Calculated properties

compound  space group  case  functional  remark  result
LaNiAl2  Cmmm, orthorhombic  +1.5% (001) biaxial strain  DFT (PBEsol)  -  theoretical band gap 0.00 eV
ZrS2  P21/c, monoclinic  +2.4% (001) biaxial strain  GFN1-xTB (tight binding)  -  volume 21.4 Å³/atom
Co3NiAl4  R3, rhombohedral  uniaxially strained by -0.5% along [11-20]  DFT (PBE)  -  theoretical band gap 0.00 eV
GaSbCl3I3  P3, trigonal  -  PBE+D3(BJ)  -  elastic constant C13 2.75 GPa; elastic constant C33 16.88 GPa; elastic constant C44 2.60 GPa; Poisson's ratio (Hill average) 0.283
Ga2Al2GeO8  Cm, monoclinic  -  SevenNet-l3i5 (machine-learned potential)  -  shear modulus (Hill average) 80.13 GPa; Young's modulus (Hill average) 205.6 GPa; Poisson's ratio (Hill average) 0.282; longitudinal speed of sound in a polycrystal 7.517 km/s; transverse speed of sound in a polycrystal 4.139 km/s; elastic Debye temperature 622.1 K
MnZn4S5  P3m1, trigonal  -  DFT (PBE)  -  largest spin moment on one atom 4.120 μB
AlGaAs2  Pmn21, orthorhombic  -  GLLB-SC  -  theoretical band gap 1.81 eV
TaMo2  Fmmm, orthorhombic  -  r2SCAN meta-GGA  -  density of states within about 0.2 eV of the Fermi level 0.505 states/eV per atom; mean Fermi velocity 7.541 10⁵ m/s
HfNbAlC  P-3m1  +3% uniaxial strain along [0001]  TPSS  -  theoretical band gap 0.00 eV
MnNiV4O12  C2, monoclinic  -  PBE+U  -  energy of formation -2.22 eV/atom
Sr2AgAuSb2  P-6m2  -  DFT-LDA  doubtful  density of states within about 0.2 eV of the Fermi level 0.050 states/eV per atom
Sb2OS2  -  two-dimensional structure, +4.8% in-plane uniaxial strain perpendicular to the shortest lattice vector  r2SCAN meta-GGA  -  electron affinity 3.27 eV